Compound	Symmetry	System	Theory	Remark	Result
La₂O₄Zn	P1̄, #2	substitutional As impurity at the O site (As_{O}) (site 4 of 4), 1 in 16	r2SCAN+D3(BJ)	-	total spin magnetic moment of the cell 1 Bohr magnetons; maximum spin magnetic moment on a single atom 0.373 Bohr magnetons
ZrTi4	I4/m	(001) surface, 8.3 Å film	HSEsol	doubtful: it includes the strain energy of another functional's geometry	specific surface energy 1.83 J m-2
AuFeSb₄ (010) surface	P2₁/c, #14	6.4 Å film	r2SCAN	-	density of states within about 0.2 eV of the Fermi energy 0.461 states/eV per atom; degree of spin polarisation around E_F -45.65 %; maximum spin magnetic moment on a single atom 1.559 Bohr magnetons
Hf3C2N	P-3m1	neutral N vacancy, 54-atom cell, from the pure elements	r2SCAN	doubtful	formation energy E_f 3.54 eV
HfS₈SnTi₂	P3m1, #156	-	LDA	-	calculated max. energy gap near E_F 0.270 eV; calculated energy separation between the highest filled and lowest empty states 0.270 eV
NdCoSi3	I4mm	Ce substituting for Nd, 1 in 5	PBEsol	-	substitutional energy 0.00 eV
MgCN2	R-3m	-	LC-ωPBE	-	calculated max. energy gap near E_F 10.44 eV; calculated energy separation between the highest filled and lowest empty states 10.44 eV
AgAlCo₂ (112̄0) surface	P6̄m2, #187	5.3 Å film	HISS	-	total magnetic moment per atom 0.91 μB/atom